| Compound | observed | Functional | Remark | Result |
|---|---|---|---|---|
| Fm-3m Ca(100) on P63/mmc BaAgP(10-10) | - | r²SCAN+rVV10 with HSE06 band edges | this method failed a lab check: a barrier's change between two metals on one substrate | electron Schottky barrier 0.612 eV; hole Schottky barrier 0.123 eV |
| Au(001)–baddeleyite-structured HfO2(−111) interface | Au on HfO2: Schottky barrier for electrons 3.7 eV (film, internal photoemission) | r²SCAN+rVV10 with HSE06 band edges | - | electron Schottky barrier 2.30 eV |